With r2SCAN, we obtain for Ba6Rh2Ag (space group C2/m) an average Bader volume of Ba of 43.2 Å³, an average Bader volume of Rh of 45.1 Å³ and an average Bader volume of Ag of 60.6 Å³.
With r2SCAN, we obtain for Zr2V4Zn3N3 (space group C2/c, no. 15) an average Bader volume of Zr of 14.2 Å³, an average Bader volume of V of 10.1 Å³, an average Bader volume of Zn of 16.8 Å³ and an average Bader volume of N of 10.2 Å³.
Calculations on NbRh2Ir (space group P4/mmm, no. 123) with r2SCAN yield an average Bader volume of Nb of 11.6 Å³, an average Bader volume of Rh of 14.8 Å³ and an average Bader volume of Ir of 17.1 Å³.
Calculations on Zr8Co2RhCu (space group C222, no. 21) with r2SCAN yield an average Bader volume of Zr of 18.4 Å³, an average Bader volume of Co of 19.3 Å³, an average Bader volume of Rh of 22.9 Å³ and an average Bader volume of Cu of 19.2 Å³.
With r2SCAN, we obtain for Ca4Pd4As3 (space group C2/c, no. 15) an average Bader volume of Ca of 13.6 Å³, an average Bader volume of Pd of 23.2 Å³ and an average Bader volume of As of 24.8 Å³.
With r2SCAN, we obtain for Ba2CuAu2 (space group C2/m, no. 12) an average Bader volume of Ba of 28.8 Å³, an average Bader volume of Cu of 21.3 Å³ and an average Bader volume of Au of 34.4 Å³.
With r2SCAN, we obtain for Li2PbGeS4 (space group I-42m, no. 121) an average Bader volume of Li of 3.8 Å³, an average Bader volume of Pb of 24.8 Å³, an average Bader volume of Ge of 12.2 Å³ and an average Bader volume of S of 30.7 Å³.
With r2SCAN, we obtain for TbBi2O4I (space group P4/mmm) an average Bader volume of Tb of 13.5 Å³, an average Bader volume of Bi of 20.5 Å³, an average Bader volume of O of 13.5 Å³ and an average Bader volume of I of 40.2 Å³.